Simulation summary

MgZn4O5 (Immm, orthorhombic)
functional: TASK
conduction-band effective mass: 0.28 m₀

ZnGeWO6 (P-31c, trigonal)
functional: mTASK
conduction-band effective mass: 1.21 m₀

Rb2PdSSe (Imm2, orthorhombic)
functional: mBEEF
conduction-band effective mass: 0.80 m₀

SrY2Te4 (Cmcm, orthorhombic)
functional: DFT (r2SCAN)
conduction-band effective mass: 0.47 m₀

Mg3Sn5O8 (Cmm2, orthorhombic), 2D sheet, 2L
functional: HLE17
conduction-band effective mass: 1.93 m₀

PbCdBr2I2 (C2/m, monoclinic), 2D sheet, 3L
functional: PBEsol+D3(BJ)
conduction-band effective mass: 0.39 m₀

Ga2AlB2P5 (Cm, monoclinic)
functional: DFT (PBEsol)
conduction-band effective mass: 0.34 m₀

Ca2Ti2SO5 (Fmm2, orthorhombic)
functional: BEEF-vdW
remark: doubtful
conduction-band effective mass: 2.18 m₀